Relaxed structures from a DFT study of the P vacancy at the P core of the Lomer edge dislocation in InP (F-43m)

They can include metastable forms and reference structures, such as a clean host or a free molecule. Learned potentials proposed many of the starting structures, and made any amorphous part.

The defect in the dipole's cell (In280P279, charge -1), relaxed in r2SCAN:
559
Lattice="20.6708 -20.9767 -2.0937 20.6722 20.9767 2.0832 0 0 16.707" pbc="T T T"
In 20.647 -18.749 -0.002
P 22.829 -17.258 -0.003
P 18.652 -17.21 0.005
In 21.254 -12.772 -0.003
In 25.392 -12.798 -0.006
In 17.2 -12.638 0.001
In 13.093 -12.526 -0.004
P 23.342 -11.258 -0.006
P 27.551 -11.341 -0.008
P 19.278 -11.195 -0.002
P 11.022 -11.108 -0.001
P 15.186 -11.143 -0.007
In 8.951 -6.918 0.001
In 13.091 -6.918 -0.002
In 17.178 -6.844 -0.001
In 21.201 -6.736 -0.004
In 25.363 -6.722 -0.006
In 29.586 -6.635 -0.008
In 33.798 -6.635 -0.005
P 11.021 -5.533 -0.001
P 6.934 -5.433 -0.001
P 15.109 -5.433 -0.001
P 19.117 -5.235 -0.003
P 23.237 -5.219 -0.007
P 27.42 -5.158 -0.004
P 35.965 -5.159 -0.001
P 31.692 -5.042 -0.006
In 9.652 -1.222 -0.001
In 12.391 -1.222 0
In 1.561 -0.761 0.004
In 5.721 -0.844 0
In 16.323 -0.843 -0.001
In 20.484 -0.761 -0.003
In 24.704 -0.718 -0.008
In 38.686 -0.716 0.001
In 29.009 -0.604 0.009
In 34.347 -0.504 0.027
P 32.806 1.577 0.202
In 30.207 3.26 1.72
P 20.221 -20.205 2.088
In 23.124 -15.782 2.083
In 19.006 -15.747 2.086
P 25.281 -14.308 2.082
P 21.115 -14.248 2.086
P 17.162 -14.048 2.104
In 19.292 -9.751 2.088
In 23.363 -9.753 2.082
In 27.55 -9.788 2.08
In 11.027 -9.701 2.078
In 15.198 -9.726 2.078
P 8.927 -8.327 2.085
P 13.122 -8.325 2.085
P 17.252 -8.273 2.084
P 21.312 -8.215 2.084
P 25.452 -8.247 2.081
P 29.623 -8.196 2.079
In 11.023 -4.125 2.087
In 7.064 -4.015 2.087
In 14.98 -4.017 2.088
In 18.897 -3.767 2.085
In 23.024 -3.729 2.08
In 27.282 -3.629 2.082
In 36.105 -3.63 2.079
In 31.694 -3.478 2.08
P 9.072 -2.574 2.087
P 12.973 -2.574 2.088
P 5.254 -2.278 2.088
P 16.789 -2.279 2.086
P 20.881 -2.221 2.083
P 25.053 -2.196 2.078
P 38.334 -2.196 2.084
P 29.378 -2.078 2.094
P 34.009 -2.079 2.067
In 8.495 2.012 2.088
In 13.548 2.011 2.087
In 4.188 2.187 2.089
In 17.855 2.187 2.086
In 22.065 2.226 2.082
In 26.227 2.272 2.068
In 37.157 2.272 2.093
P 11.022 3.212 2.087
P 6.446 3.614 2.088
P 15.597 3.613 2.086
P 19.885 3.718 2.083
P 24.06 3.765 2.074
P 27.889 4.137 2.068
P 35.494 4.139 2.093
In 8.942 8.017 2.086
In 13.101 8.017 2.086
In 17.323 8.178 2.086
In 21.462 8.204 2.083
In 25.516 8.338 2.079
In 29.623 8.45 2.087
P 11.022 9.613 2.086
P 15.163 9.635 2.087
P 19.373 9.718 2.085
P 23.437 9.781 2.082
P 27.53 9.833 2.088
In 25.537 14.133 2.082
In 21.514 14.241 2.085
In 17.352 14.255 2.088
P 23.598 15.741 2.084
P 19.477 15.758 2.088
In 33.162 3.294 2.436
P 30.581 1.583 3.954
In 31.907 5.407 4.003
In 34.375 -0.599 4.148
In 29.039 -0.5 4.131
P 29.827 6.924 4.077
In 20.697 -18.76 4.177
P 22.859 -17.256 4.173
P 18.726 -17.206 4.179
In 21.263 -12.771 4.174
In 25.397 -12.798 4.17
In 17.217 -12.631 4.197
In 13.116 -12.479 4.172
P 23.349 -11.256 4.171
P 27.556 -11.341 4.169
P 19.292 -11.189 4.183
P 11.028 -11.103 4.166
P 15.219 -11.115 4.177
In 8.956 -6.92 4.171
In 13.093 -6.922 4.175
In 17.182 -6.844 4.171
In 21.203 -6.736 4.172
In 25.365 -6.72 4.167
In 29.589 -6.635 4.166
In 33.801 -6.635 4.168
P 11.024 -5.534 4.175
P 6.937 -5.435 4.173
P 15.111 -5.436 4.176
P 19.119 -5.235 4.172
P 23.239 -5.218 4.168
P 27.423 -5.158 4.162
P 35.967 -5.158 4.165
P 31.695 -5.042 4.166
In 9.653 -1.224 4.176
In 12.392 -1.226 4.178
In 1.56 -0.761 4.176
In 5.721 -0.844 4.176
In 16.323 -0.846 4.175
In 20.481 -0.765 4.172
In 24.699 -0.717 4.162
In 38.681 -0.717 4.17
P 7.934 0.618 4.177
P 14.11 0.618 4.176
P 3.749 0.739 4.178
P 18.294 0.738 4.174
P 22.488 0.77 4.171
P 26.705 0.846 4.165
P 36.664 0.835 4.185
P 32.792 1.43 4.204
In 11.025 4.809 4.174
In 6.654 5.107 4.175
In 15.401 5.108 4.173
In 19.613 5.196 4.169
In 23.756 5.232 4.159
In 27.751 5.542 4.165
In 35.735 5.565 4.174
P 8.922 6.448 4.175
P 13.13 6.448 4.174
P 17.449 6.667 4.172
P 21.634 6.724 4.167
P 25.634 6.905 4.165
P 33.769 7.096 4.184
In 11.023 11.179 4.174
In 15.168 11.189 4.175
In 19.355 11.223 4.173
In 23.426 11.226 4.17
In 27.519 11.254 4.165
P 17.265 12.729 4.175
P 25.466 12.705 4.168
P 13.094 12.78 4.175
P 21.406 12.761 4.173
In 19.692 17.248 4.176
In 23.819 17.21 4.171
P 21.835 18.756 4.173
In 29.683 8.393 6.144
In 27.291 -3.616 6.232
In 31.692 -3.477 6.25
P 25.052 -2.194 6.249
P 34.017 -2.093 6.243
P 29.387 -2.047 6.211
In 29.941 2.78 6.165
P 27.822 4.086 6.246
P 35.564 4.087 6.249
P 27.576 9.792 6.212
P 20.232 -20.209 6.265
In 23.123 -15.78 6.261
In 19 -15.739 6.265
P 25.281 -14.306 6.26
P 21.112 -14.245 6.264
P 17.115 -14.079 6.273
In 23.366 -9.751 6.259
In 27.552 -9.787 6.256
In 11.018 -9.706 6.258
In 15.211 -9.704 6.263
In 19.299 -9.747 6.271
P 8.926 -8.327 6.258
P 13.117 -8.331 6.261
P 17.265 -8.259 6.266
P 21.317 -8.211 6.264
P 25.455 -8.246 6.255
P 29.624 -8.195 6.254
In 11.023 -4.131 6.266
In 7.066 -4.019 6.263
In 14.982 -4.021 6.266
In 18.894 -3.777 6.266
In 23.024 -3.729 6.256
In 36.113 -3.644 6.254
P 9.073 -2.578 6.264
P 12.974 -2.58 6.266
P 5.257 -2.281 6.264
P 16.79 -2.282 6.263
P 20.877 -2.227 6.26
P 38.335 -2.197 6.257
In 8.503 2.01 6.265
In 13.542 2.011 6.263
In 4.209 2.184 6.267
In 17.837 2.186 6.261
In 22.02 2.219 6.258
In 26.119 2.27 6.251
In 37.264 2.268 6.266
In 33.456 2.751 6.331
P 11.023 3.213 6.263
P 6.459 3.615 6.265
P 15.588 3.615 6.262
P 19.859 3.721 6.26
P 23.992 3.773 6.257
P 31.708 4.489 6.324
In 8.946 8.017 6.263
In 13.105 8.017 6.262
In 17.329 8.178 6.26
In 21.472 8.203 6.254
In 25.533 8.333 6.252
P 11.025 9.614 6.262
P 15.168 9.635 6.262
P 19.382 9.716 6.259
P 23.452 9.775 6.256
In 25.537 14.135 6.252
In 21.515 14.241 6.26
In 17.354 14.255 6.261
P 23.598 15.742 6.258
P 19.479 15.758 6.262
P 22.86 -17.256 8.35
In 25.396 -12.796 8.348
P 23.347 -11.254 8.348
P 27.554 -11.339 8.346
In 25.366 -6.717 8.338
In 29.584 -6.635 8.341
In 33.802 -6.637 8.344
P 6.937 -5.44 8.35
P 23.237 -5.217 8.346
P 35.97 -5.163 8.345
P 27.423 -5.149 8.323
P 31.692 -5.044 8.336
In 20.477 -0.767 8.347
In 24.694 -0.724 8.34
In 38.694 -0.727 8.348
In 28.983 -0.637 8.34
In 34.413 -0.65 8.346
P 18.29 0.738 8.349
P 22.484 0.769 8.345
P 26.706 0.836 8.337
P 30.578 1.384 8.285
In 19.596 5.198 8.348
In 23.721 5.239 8.345
In 27.712 5.506 8.338
In 35.686 5.503 8.343
P 21.608 6.732 8.348
P 25.607 6.897 8.34
P 29.595 7.144 8.328
In 15.17 11.189 8.35
In 19.357 11.222 8.347
In 23.43 11.223 8.342
In 27.536 11.23 8.294
P 17.268 12.729 8.349
P 25.48 12.689 8.324
P 13.096 12.781 8.349
P 21.41 12.759 8.347
In 19.695 17.248 8.35
In 23.821 17.208 8.347
P 21.838 18.755 8.348
In 20.7 -18.76 8.353
P 18.727 -17.207 8.354
In 21.261 -12.767 8.352
In 17.203 -12.647 8.361
In 13.138 -12.439 8.377
P 19.28 -11.199 8.356
P 11.022 -11.096 8.354
P 15.236 -11.089 8.367
In 8.951 -6.93 8.353
In 13.092 -6.93 8.353
In 17.17 -6.859 8.371
In 21.201 -6.734 8.352
P 11.021 -5.544 8.353
P 15.107 -5.44 8.355
P 19.109 -5.245 8.357
In 9.652 -1.226 8.352
In 12.392 -1.226 8.352
In 1.568 -0.768 8.356
In 5.724 -0.848 8.353
In 16.32 -0.847 8.351
P 7.936 0.618 8.353
P 14.108 0.618 8.351
P 3.754 0.737 8.355
P 36.682 0.834 8.353
P 32.807 1.362 8.402
In 11.023 4.81 8.352
In 6.654 5.109 8.353
In 15.393 5.109 8.351
In 31.701 5.842 8.385
P 8.921 6.45 8.352
P 13.126 6.45 8.351
P 17.437 6.671 8.35
P 33.807 7.148 8.373
In 11.025 11.18 8.35
P 20.231 -20.209 10.44
In 23.119 -15.779 10.438
In 18.995 -15.737 10.442
P 25.277 -14.306 10.436
P 21.107 -14.245 10.439
P 17.107 -14.08 10.447
In 19.286 -9.753 10.444
In 23.36 -9.75 10.437
In 27.546 -9.785 10.434
In 11.025 -9.706 10.45
P 8.926 -8.331 10.445
P 13.117 -8.328 10.449
P 21.306 -8.215 10.439
P 25.45 -8.242 10.43
P 29.62 -8.192 10.432
In 11.02 -4.131 10.439
In 7.063 -4.022 10.439
In 14.977 -4.02 10.442
In 18.893 -3.769 10.439
In 23.018 -3.731 10.435
In 27.265 -3.656 10.425
In 36.122 -3.657 10.442
In 31.694 -3.505 10.433
P 9.07 -2.579 10.439
P 12.97 -2.578 10.441
P 5.255 -2.282 10.44
P 16.785 -2.281 10.439
P 20.876 -2.223 10.436
P 25.048 -2.199 10.43
P 38.339 -2.201 10.438
P 29.365 -2.115 10.426
P 34.023 -2.116 10.44
In 8.503 2.01 10.441
In 13.54 2.01 10.439
In 4.21 2.184 10.443
In 17.834 2.185 10.437
In 22.015 2.217 10.433
In 26.111 2.255 10.426
In 37.277 2.255 10.443
In 29.916 2.753 10.377
P 11.021 3.213 10.44
P 6.458 3.615 10.441
P 15.585 3.615 10.439
P 19.855 3.721 10.436
P 23.988 3.77 10.432
P 27.814 4.076 10.429
P 35.574 4.076 10.44
P 31.694 4.458 10.438
In 8.944 8.019 10.44
In 13.101 8.019 10.44
In 17.319 8.181 10.438
In 21.453 8.21 10.435
In 25.512 8.33 10.427
In 29.577 8.538 10.415
P 11.022 9.616 10.44
P 15.161 9.638 10.44
P 19.367 9.723 10.439
P 23.435 9.778 10.432
P 27.479 9.887 10.423
In 25.546 14.117 10.417
In 21.516 14.242 10.433
In 17.356 14.251 10.438
P 23.607 15.731 10.429
P 19.479 15.758 10.437
In 15.179 -9.747 10.497
P 17.235 -8.288 10.464
In 33.472 2.752 10.487
In 20.695 -18.758 12.528
P 22.855 -17.255 12.527
P 18.723 -17.204 12.53
In 21.245 -12.772 12.531
In 25.386 -12.797 12.526
In 17.183 -12.643 12.534
P 23.335 -11.257 12.525
P 27.547 -11.34 12.523
P 19.264 -11.201 12.531
P 11.015 -11.104 12.541
In 8.95 -6.921 12.531
In 13.087 -6.919 12.535
In 17.179 -6.841 12.536
In 21.199 -6.735 12.527
In 25.359 -6.725 12.523
In 29.584 -6.637 12.524
In 33.801 -6.635 12.527
P 11.018 -5.534 12.531
P 6.932 -5.436 12.53
P 15.106 -5.434 12.532
P 19.116 -5.233 12.53
P 23.236 -5.218 12.524
P 27.416 -5.163 12.521
P 35.962 -5.15 12.545
P 31.693 -5.044 12.531
In 9.65 -1.226 12.527
In 12.389 -1.225 12.528
In 1.567 -0.769 12.531
In 5.722 -0.848 12.529
In 16.318 -0.846 12.527
In 20.476 -0.766 12.525
In 24.693 -0.727 12.521
In 28.974 -0.65 12.521
In 38.693 -0.725 12.528
In 34.405 -0.639 12.527
P 7.934 0.618 12.529
P 14.106 0.618 12.527
P 3.752 0.737 12.531
P 18.289 0.738 12.525
P 22.483 0.768 12.521
P 26.706 0.833 12.516
P 36.682 0.836 12.532
P 30.581 1.36 12.459
In 11.021 4.81 12.529
In 6.651 5.109 12.53
In 15.39 5.109 12.527
In 19.592 5.197 12.525
In 23.715 5.238 12.521
In 27.702 5.503 12.526
In 35.675 5.505 12.532
In 31.687 5.839 12.493
P 8.918 6.45 12.529
P 13.123 6.45 12.528
P 17.434 6.671 12.527
P 21.603 6.732 12.523
P 25.6 6.897 12.514
P 29.581 7.145 12.502
P 33.792 7.143 12.546
In 11.02 11.182 12.528
In 15.164 11.192 12.529
In 19.347 11.228 12.529
In 23.416 11.23 12.516
In 27.505 11.27 12.529
P 17.259 12.736 12.533
P 25.451 12.716 12.523
P 13.092 12.785 12.53
P 21.398 12.766 12.523
In 19.698 17.244 12.528
In 23.824 17.198 12.521
P 21.842 18.748 12.525
In 13.031 -12.587 12.649
P 15.138 -11.186 12.578
P 32.811 1.382 12.577
In 29.931 2.749 14.529
P 20.224 -20.204 14.616
In 23.102 -15.78 14.618
In 18.96 -15.744 14.627
P 21.082 -14.252 14.619
P 25.266 -14.309 14.613
P 17.083 -14.071 14.621
In 19.29 -9.751 14.617
In 23.36 -9.753 14.614
In 27.547 -9.788 14.612
In 11.016 -9.7 14.628
In 15.197 -9.722 14.623
P 8.921 -8.324 14.62
P 13.116 -8.327 14.62
P 17.25 -8.272 14.62
P 21.309 -8.215 14.614
P 25.449 -8.247 14.612
P 29.62 -8.196 14.612
In 11.02 -4.125 14.619
In 7.063 -4.016 14.617
In 14.979 -4.014 14.619
In 18.895 -3.766 14.618
In 23.02 -3.73 14.613
In 27.272 -3.645 14.612
In 36.096 -3.617 14.635
In 31.696 -3.478 14.617
P 9.07 -2.573 14.618
P 12.971 -2.574 14.618
P 5.253 -2.279 14.619
P 16.788 -2.277 14.617
P 20.879 -2.22 14.615
P 25.05 -2.198 14.611
P 38.333 -2.193 14.62
P 29.368 -2.096 14.622
In 8.501 2.01 14.617
In 13.54 2.011 14.616
In 4.206 2.185 14.619
In 17.834 2.184 14.614
In 22.018 2.217 14.609
In 26.122 2.267 14.603
In 37.268 2.27 14.619
P 11.02 3.213 14.617
P 6.456 3.615 14.618
P 15.585 3.615 14.616
P 19.856 3.72 14.613
P 23.989 3.77 14.608
P 27.823 4.085 14.619
P 35.564 4.085 14.624
P 31.682 4.483 14.552
In 8.939 8.018 14.617
In 13.098 8.018 14.617
In 17.317 8.18 14.616
In 21.452 8.206 14.613
In 25.499 8.345 14.591
In 29.603 8.491 14.622
P 11.018 9.615 14.616
P 15.159 9.637 14.617
P 19.366 9.721 14.615
P 23.424 9.788 14.604
P 27.5 9.857 14.614
In 25.534 14.132 14.617
In 21.512 14.241 14.615
In 17.349 14.259 14.626
P 23.596 15.741 14.616
P 19.476 15.759 14.619
P 34.001 -2.05 14.655
In 33.448 2.772 14.7
P 30.599 1.416 16.647
P 7.933 0.62 16.706
P 14.11 0.62 16.704
P 3.749 0.739 16.707
P 18.295 0.74 16.703
P 22.494 0.772 16.698
P 26.722 0.834 16.684
P 36.68 0.845 16.703
In 11.018 4.809 16.706
In 6.643 5.109 16.707
In 15.39 5.107 16.705
In 19.591 5.194 16.704
In 23.708 5.229 16.701
In 35.639 5.541 16.705
In 27.651 5.563 16.694
P 8.914 6.449 16.705
P 13.122 6.449 16.705
P 17.433 6.669 16.704
P 21.6 6.728 16.701
P 25.553 6.927 16.683
P 29.624 7.086 16.695
In 11.021 11.18 16.706
In 15.165 11.189 16.707
In 19.352 11.223 16.705
In 23.423 11.225 16.699
In 27.518 11.25 16.71
P 17.263 12.729 16.708
P 25.464 12.703 16.704
P 13.092 12.781 16.708
P 21.403 12.761 16.703
In 19.69 17.248 16.708
In 23.817 17.209 16.704
P 21.834 18.756 16.706
P 33.559 6.92 16.799
In 31.484 5.394 16.879
